First-principles data

ωB97M-V/C-PCM//B3LYP-D4 run on Ti(OH)F2–OTi(OH)3 + H3O⁺(aq) (Ti–O acid hydrolysis, TiO2 cluster model), 3 further explicit waters, etchant at 1 mol/L, hydrolysis (remark: this method missed its lab check; the metal has fewer neighbors than in many solids, so may react far more easily than its film; the metal may hold too few waters; ωB97M-V's barriers on metals are below measured ones; forms with a further bridge, which can be much lower, were left out) finished: Gibbs energy barrier at 25 °C (largest rise from the reactants or any minimum reached first) = 52.0 kJ/mol, log10 of the Eyring rate per bond in s⁻¹ (25 °C, 1 mol/L of etchant) = 3.7
LC-ωPBE-D3(BJ)/SMD//B3LYP-D4 run on cleavage of the Ge-Ge linkage in Ge(OGeH3)2(GeH3)-GeH3, a cluster model of Ge beneath its native oxide, by aqueous HF2⁻, 3 further explicit waters, etchant at 1 mol/L, direct path with no adduct (remark: this method missed its lab check; ωB97M-V's barriers for Ge and SiGe are far above those from measured etch rates) finished: Gibbs energy barrier at 25 °C (largest rise from the reactants or any minimum reached first) = 141.1 kJ/mol, log10 of the Eyring rate per bond in s⁻¹ (25 °C, 1 mol/L of etchant) = -11.9
ωB97M-V/SMD//B3LYP-D4 run on water-induced Si–N bond scission in aqueous Si(OH)3-N(CH3)SiH3 (a molecular model of SiCN), 3 further explicit waters, in pure water, an alternative to the lowest path found, associative path (remark: this method missed its lab check; ωB97M-V's Si-N barriers are far below those from measured etch rates) finished: Gibbs energy barrier at 25 °C (largest rise from the reactants or any minimum reached first) = 86.2 kJ/mol
ωB97M-V/C-PCM//B3LYP-D4 run on combined attack of H3PO4(aq) and H3O⁺(aq) that cleaves the Si–N bond in silicon nitride modeled as the cluster Si(OH)F2-NHSiH3, 3 further explicit waters, etchant at 1 mol/L, its parts already together, an alternative to the lowest path found, associative path (remark: this method missed its lab check; rough, as a constrained structure stands in for a saddle; ωB97M-V's Si-N barriers are far below those from measured etch rates) finished: Gibbs energy barrier at 25 °C (largest rise from the reactants or any minimum reached first) = 56.7 kJ/mol
PBE0-D3(BJ)/SMD//B3LYP-D4 run on wet-chemical oxidation of the Si-Si bond in the silicon model cluster SiH3-SiH3 by aqueous Br2, 3 further explicit waters, etchant at 1 mol/L, one-step oxidation (remark: this method missed its lab check) finished: Gibbs energy barrier at 25 °C (largest rise from the reactants or any minimum reached first) = 62.9 kJ/mol, log10 of the Eyring rate per bond in s⁻¹ (25 °C, 1 mol/L of etchant) = 1.8
PBE0-D3(BJ)/SMD//B3LYP-D4 run on H3O⁺-assisted cleavage of the Si–Ge bond by HF in water for the SiH2(GeH3)-GeH3 cluster model of SiGe, 3 further explicit waters, etchant at 1 mol/L, its parts already together, associative path (remark: this method missed its lab check; ωB97M-V's barriers for Ge and SiGe are far above those from measured etch rates) finished: Gibbs energy barrier at 25 °C (largest rise from the reactants or any minimum reached first) = 140.5 kJ/mol, log10 of the Eyring rate per bond in s⁻¹ (25 °C, 1 mol/L of preassociated etchant) = -11.8
ωB97M-V/C-PCM//B3LYP-D4 run on H3PO4-mediated Al–P bond scission in the AlP model cluster AlCl2(H2O)-PH2 in water, 3 further explicit waters, etchant at 1 mol/L, a path on which the metal first binds the new group (remark: this method missed its lab check; the vibrations don't confirm a saddle; the metal has fewer neighbors than in many solids, so may react far more easily than its film; the metal may hold too few waters; ωB97M-V's barriers on metals are below measured ones) finished: Gibbs energy barrier at 25 °C (largest rise from the reactants or any minimum reached first) = 48.5 kJ/mol, log10 of the Eyring rate per bond in s⁻¹ (25 °C, 1 mol/L of etchant) = 4.3
ωB97M-V/SMD//B3LYP-D4 run on water-induced Si–N bond scission in aqueous SiF3-N(CH3)SiH3 (a molecular model of SiCN), 3 further explicit waters, in pure water, an alternative to the lowest path found, associative path (remark: this method missed its lab check; rough, as a constrained structure stands in for a saddle; the vibrations don't confirm a saddle; a structure keeps a stray imaginary mode; ωB97M-V's Si-N barriers are far below those from measured etch rates) finished: Gibbs energy barrier at 25 °C (largest rise from the reactants or any minimum reached first) = 41.1 kJ/mol
PBE0-D3(BJ)/SMD//B3LYP-D4 run on the aqueous cleavage of the Mo-O bond of MoO2(OH)-OMoO2OH (a cluster model of MoO3) by water, 1 further explicit water, in pure water, hydrolysis (remark: this method missed its lab check; the metal has fewer neighbors than in many solids, so may react far more easily than its film; the metal may hold too few waters; ωB97M-V's barriers on metals are below measured ones; forms with a further bridge, which can be much lower, were left out) finished: Gibbs energy barrier at 25 °C (largest rise from the reactants or any minimum reached first) = 29.8 kJ/mol, log10 of the Eyring rate per bond in s⁻¹ (25 °C, in pure water) = 7.6
ωB97M-V/SMD//B3LYP-D4 run on Si-H bond scission in SiH(NH2)2-H by OH⁻ in aqueous solution, as a model of hydrogen-rich nitride or polysilazane, 3 further explicit waters, etchant at 1 mol/L, associative path (remark: this method missed its lab check) finished: Gibbs energy barrier at 25 °C (largest rise from the reactants or any minimum reached first) = 58.1 kJ/mol, log10 of the Eyring rate per bond in s⁻¹ (25 °C, 1 mol/L of etchant) = 2.6, log10 of the second-order Eyring rate constant per bond in L mol⁻¹ s⁻¹ (25 °C, dilute limit) = 2.6
ωB97M-V/SMD//B3LYP-D4 run on Si-H bond breaking of SiH(GeH3)2-H, modeling SiGe, through acid hydrolysis with H3O⁺ in aqueous medium, 3 further explicit waters, etchant at 1 mol/L, direct path with no adduct (remark: this method missed its lab check; probably too high, as the hydronium must stay beside the bond) finished: Gibbs energy barrier at 25 °C (largest rise from the reactants or any minimum reached first) = 135.9 kJ/mol, log10 of the Eyring rate per bond in s⁻¹ (25 °C, 1 mol/L of etchant) = -11.0, log10 of the second-order Eyring rate constant per bond in L mol⁻¹ s⁻¹ (25 °C, dilute limit) = -11.0
ωB97M-V/SMD//B3LYP-D4 run on OH⁻-mediated Si–Ge bond scission in the SiGe model cluster SiF3-Ge(SiH3)3 in water, 3 further explicit waters, etchant at 1 mol/L, associative path (remark: this method missed its lab check; rough, as its top isn't a saddle; ωB97M-V's barriers for Ge and SiGe are far above those from measured etch rates) finished: Gibbs energy barrier at 25 °C (largest rise from the reactants or any minimum reached first) = 33.6 kJ/mol, log10 of the Eyring rate per bond in s⁻¹ (25 °C, 1 mol/L of etchant) = 6.9, log10 of the second-order Eyring rate constant per bond in L mol⁻¹ s⁻¹ (25 °C, dilute limit) = 6.9
ωB97M-V/SMD//B3LYP-D4 run on the aqueous cleavage of the Sn-O bond of Sn(OH)3-OSn(OH)2CH3 (a cluster model of a tin-oxo resist) by HF with H3O⁺, 3 further explicit waters, etchant at 1 mol/L, its parts already together, an alternative to the lowest path found, a path on which the metal first binds the new group (remark: this method missed its lab check; the metal has fewer neighbors than in many solids, so may react far more easily than its film; the metal may hold too few waters; ωB97M-V's barriers on metals are below measured ones; forms with a further bridge, which can be much lower, were left out) finished: Gibbs energy barrier at 25 °C (largest rise from the reactants or any minimum reached first) = 48.3 kJ/mol
r2SCAN-D4/SMD//B3LYP-D4 run on H3PO4 attack on Si(OH)3-OH in water with cleavage of the Si-O bond, 1 further explicit water, etchant at 1 mol/L, associative path (remark: this method missed its lab check) finished: Gibbs energy barrier at 25 °C (largest rise from the reactants or any minimum reached first) = 46.9 kJ/mol, log10 of the Eyring rate per bond in s⁻¹ (25 °C, 1 mol/L of etchant) = 4.6
r2SCAN-D4/SMD//B3LYP-D4 run on the aqueous oxidation of the Si-Si bond of SiH(OH)2-SiH3 (a cluster model of silicon) by H2O2 with NH3, 3 further explicit waters, etchant at 1 mol/L, its parts already together, multistep oxidation (remark: this method missed its lab check) finished: Gibbs energy barrier at 25 °C (largest rise from the reactants or any minimum reached first) = 34.6 kJ/mol, log10 of the Eyring rate per bond in s⁻¹ (25 °C, 1 mol/L of preassociated etchant) = 6.7
DLPNO-CCSD(T)/CBS//B3LYP-D4 plus ωB97M-V/SMD solvation run on cleavage of the Si–H bond in the Si(SiH3)3–H cluster model of silicon by F⁻ in aqueous solution, 4 further explicit waters, etchant at 1 mol/L, an alternative to the lowest path found, direct path with no adduct (remark: this method missed its lab check) finished: Gibbs energy barrier at 25 °C (largest rise from the reactants or any minimum reached first) = 145.8 kJ/mol
PBE0-D3(BJ)/SMD//B3LYP-D4 run on the aqueous cleavage of the Sn-O bond of Sn(OH)-OSnOH (a cluster model of SnO) by H2O2 (keeping its O-O bond), 3 further explicit waters, etchant at 1 mol/L, a second alternative to the lowest path found, a path on which the metal first binds the new group (remark: this method missed its lab check; the metal has fewer neighbors than in many solids, so may react far more easily than its film; the metal may hold too few waters; ωB97M-V's barriers on metals are below measured ones; forms with a further bridge, which can be much lower, were left out) finished: Gibbs energy barrier at 25 °C (largest rise from the reactants or any minimum reached first) = 45.2 kJ/mol
ωB97M-V/SMD//B3LYP-D4 run on the aqueous cleavage of the Si-N bond of Si(CH3)(OH)2-NHSiH3 (a cluster model of SiCN) by OH⁻ with N(CH3)4⁺, 3 further explicit waters, etchant at 1 mol/L, its parts already together, associative path (remark: this method missed its lab check; ωB97M-V's Si-N barriers are far below those from measured etch rates) finished: Gibbs energy barrier at 25 °C (largest rise from the reactants or any minimum reached first) = 69.8 kJ/mol, log10 of the Eyring rate per bond in s⁻¹ (25 °C, 1 mol/L of preassociated etchant) = 0.6
ωB97M-V/C-PCM//B3LYP-D4 run on H3PO4-mediated Sc–O bond scission in the Sc2O3 model cluster ScF2(H2O)-OSc(OH)2(H2O) in water, 3 further explicit waters, etchant at 1 mol/L, a path on which the metal first binds the new group (remark: this method missed its lab check; the metal has fewer neighbors than in many solids, so may react far more easily than its film; the metal may hold too few waters; ωB97M-V's barriers on metals are below measured ones; forms with a further bridge, which can be much lower, were left out) finished: Gibbs energy barrier at 25 °C (largest rise from the reactants or any minimum reached first) = 49.1 kJ/mol, log10 of the Eyring rate per bond in s⁻¹ (25 °C, 1 mol/L of etchant) = 4.2
LC-ωPBE-D3(BJ)/SMD//B3LYP-D4 run on water-induced Si–Ge bond scission in aqueous Si(OH)3-Ge(SiH3)3 (a molecular model of SiGe), 3 further explicit waters, in pure water, associative path (remark: this method missed its lab check; ωB97M-V's barriers for Ge and SiGe are far above those from measured etch rates) finished: Gibbs energy barrier at 25 °C (largest rise from the reactants or any minimum reached first) = 69.0 kJ/mol, log10 of the Eyring rate per bond in s⁻¹ (25 °C, in pure water) = 0.7
r2SCAN-D4/SMD//B3LYP-D4 run on HF2⁻-mediated Mo–O bond scission in the MoO3 model cluster MoO2(OH)-OMoO2OH in water, 1 further explicit water, etchant at 1 mol/L, a path on which the metal first binds the new group (remark: this method missed its lab check; the metal has fewer neighbors than in many solids, so may react far more easily than its film; the metal may hold too few waters; with so few waters the barrier may be far off; ωB97M-V's barriers on metals are below measured ones; forms with a further bridge, which can be much lower, were left out) finished: Gibbs energy barrier at 25 °C (largest rise from the reactants or any minimum reached first) = 23.4 kJ/mol, log10 of the Eyring rate per bond in s⁻¹ (25 °C, 1 mol/L of etchant) = 8.7
LC-ωPBE-D3(BJ)/SMD//B3LYP-D4 run on aqueous cleavage of the Si-O bond of Si(OSiH3)2(O⁻)-OSiH3 (a cluster model of SiO2 in an alkali) by acid hydrolysis with H3O⁺, 3 further explicit waters, etchant at 1 mol/L, associative path (remark: this method missed its lab check) finished: Gibbs energy barrier at 25 °C (largest rise from the reactants or any minimum reached first) = 66.7 kJ/mol, log10 of the Eyring rate per bond in s⁻¹ (25 °C, 1 mol/L of etchant) = 1.1
ωB97M-V/C-PCM//B3LYP-D4 run on the aqueous cleavage of the Si-N bond of Si(NH2)F2-NHSiH3 (a cluster model of silicon nitride) by H2PO4⁻, 3 further explicit waters, etchant at 1 mol/L, associative path (remark: this method missed its lab check; probably overstates the barrier, as another protonated group would leave first; ωB97M-V's Si-N barriers are far below those from measured etch rates) finished: Gibbs energy barrier at 25 °C (largest rise from the reactants or any minimum reached first) = 42.9 kJ/mol, log10 of the Eyring rate per bond in s⁻¹ (25 °C, 1 mol/L of etchant) = 5.3
r2SCAN-D4/SMD//B3LYP-D4 run on splitting of WO2(OH)-OWO2OH (WO3 model cluster) at the W–O bond by H2O2 (its O–O bond remaining unbroken) under aqueous conditions, 3 further explicit waters, etchant at 1 mol/L, an alternative to the lowest path found, a path on which the metal first binds the new group (remark: this method missed its lab check; the metal has fewer neighbors than in many solids, so may react far more easily than its film; the metal may hold too few waters; ωB97M-V's barriers on metals are below measured ones; forms with a further bridge, which can be much lower, were left out) finished: Gibbs energy barrier at 25 °C (largest rise from the reactants or any minimum reached first) = 71.7 kJ/mol